r2SCAN+rVV10, against HSE06's band edges gives an arsenic atom occupying a selenium lattice site (As_Se) in Se2S6 (space group Fddd) a donor energy level below the bottom of the conduction band of 2.22 eV, an acceptor ionisation energy (EA − EV) of 1.82 eV, an ionisation energy of the defect's deepest level with respect to the closer band edge of 0.85 eV, an E_peak of the acceptor emission of 1.65 eV and a classical carrier capture barrier ΔEb of 3.83 eV.
r2SCAN, against HSE06's band edges gives an interstitial hydrogen atom (H_i) in CuZn2GaTe4 (space group I-4) a donor energy level below the bottom of the conduction band of 0.70 eV, an acceptor ionisation energy (EA − EV) of 0.78 eV, an ionisation energy of the defect's deepest level with respect to the closer band edge of 0.70 eV and a H⁺ interstitial formation energy at the valence band edge of 1.26 eV.
r2SCAN, against HSE06's band edges predicts that interstitial H in BeGa2O4 (space group R-3) has a donor energy level below the bottom of the conduction band of 0.74 eV, an acceptor ionisation energy (EA − EV) of 4.26 eV, an ionisation energy of the defect's deepest level with respect to the closer band edge of 0.74 eV and a formation energy of H_i⁺ at the VBM relative to H2 gas of -2.15 eV.
r2SCAN+rVV10, against HSE06's band edges predicts that an interstitial hydrogen atom (H_i) in Zn3BeTe4 (space group P3m1) has a donor energy level below the bottom of the conduction band of 2.17 eV, an acceptor ionisation energy (EA − EV) of 0.41 eV, an ionisation energy of the defect's deepest level with respect to the closer band edge of 0.41 eV and a H⁺ interstitial formation energy at the valence band edge of 1.38 eV.
a hydrogen-like model (on r2SCAN+rVV10's band mass) gives a lanthanum atom occupying a strontium lattice site (La_Sr) in layered perovskite Sr2TiO4 (remark: a hydrogen-like estimate) a donor energy level below the bottom of the conduction band of 0.00 eV and an ionisation energy of the defect's deepest level with respect to the closer band edge of 0.00 eV.
r2SCAN, against HSE06's band edges predicts that an interstitial hydrogen atom (H_i) in ordered Ba0.75Sr2.25BiBr3 (space group Pmmm) has a donor energy level below the bottom of the conduction band of 1.45 eV, an acceptor ionisation energy (EA − EV) of 0.36 eV, an ionisation energy of the defect's deepest level with respect to the closer band edge of 0.36 eV and a H⁺ interstitial formation energy at the valence band edge of 1.29 eV.
r2SCAN, against HSE06's band edges predicts that an oxygen atom occupying a nitrogen lattice site (O_N) in chalcopyrite BeGeN2 has a donor energy level below the bottom of the conduction band of 0.99 eV and an ionisation energy of the defect's deepest level with respect to the closer band edge of 0.99 eV.
r2SCAN+rVV10, against HSE06's band edges gives an interstitial hydrogen atom (H_i) in CdAl2GeAs4 (space group I-4) a donor energy level below the bottom of the conduction band of 0.31 eV, an acceptor ionisation energy (EA − EV) of 0.80 eV, an ionisation energy of the defect's deepest level with respect to the closer band edge of 0.31 eV and a H⁺ interstitial formation energy at the valence band edge of 0.97 eV.
r2SCAN, against HSE06's band edges predicts that an interstitial hydrogen atom (H_i) in ordered AgAl5Se0.4S7.6 (space group C2) has a donor energy level below the bottom of the conduction band of 0.95 eV, an acceptor ionisation energy (EA − EV) of 1.20 eV, an ionisation energy of the defect's deepest level with respect to the closer band edge of 0.95 eV and a H⁺ interstitial formation energy at the valence band edge of 0.81 eV.
r2SCAN, against HSE06's band edges predicts that P on S's site in MgCdZn2S4 (space group I-42m) has a donor energy level below the bottom of the conduction band of 2.51 eV, an ionisation energy of the defect's deepest level with respect to the closer band edge of 1.37 eV and an acceptor transition level of the dopant relative to the valence-band maximum of 1.37 eV.
r2SCAN, against HSE06's band edges gives a phosphorus atom occupying a sulfur lattice site (P_S) in K3Y3AgMg4GaSe3S9 (space group P1) a donor energy level below the bottom of the conduction band of 2.61 eV, an acceptor ionisation energy (EA − EV) of 0.83 eV and an ionisation energy of the defect's deepest level with respect to the closer band edge of 0.83 eV.
r2SCAN, against HSE06's band edges predicts that interstitial Ar in orthorhombic ZnSiN2 (space group Pna21) has a donor energy level below the bottom of the conduction band of 2.65 eV, an acceptor ionisation energy (EA − EV) of 4.75 eV and an ionisation energy of the defect's deepest level with respect to the closer band edge of 2.20 eV.
r2SCAN+rVV10, against HSE06's band edges gives an interstitial hydrogen atom (H_i) in Ca3SbAs (space group Pnma) a donor energy level below the bottom of the conduction band of 1.17 eV, an acceptor ionisation energy (EA − EV) of 0.48 eV, an ionisation energy of the defect's deepest level with respect to the closer band edge of 0.48 eV and a H⁺ interstitial formation energy at the valence band edge of 0.59 eV.
r2SCAN, against HSE06's band edges gives an interstitial hydrogen atom (H_i) in Li2Cu2SiTe3Se (space group Pmn21) a donor energy level below the bottom of the conduction band of 1.09 eV, an ionisation energy of the defect's deepest level with respect to the closer band edge of 0.54 eV, an acceptor ionisation energy (EA − EV) of 0.54 eV and a H⁺ interstitial formation energy at the valence band edge of 1.15 eV.
r2SCAN+rVV10, against HSE06's band edges gives an interstitial hydrogen atom (H_i) in AgBe2InTe4 (space group I-4) a donor energy level below the bottom of the conduction band of 0.80 eV, an acceptor ionisation energy (EA − EV) of 0.83 eV, an ionisation energy of the defect's deepest level with respect to the closer band edge of 0.80 eV and a H⁺ interstitial formation energy at the valence band edge of 1.14 eV.
r2SCAN, against HSE06's band edges predicts that interstitial Cl in akimotoite (MgSiO3) (space group R-3) has a donor energy level below the bottom of the conduction band of 4.00 eV and an ionisation energy of the defect's deepest level with respect to the closer band edge of 4.00 eV.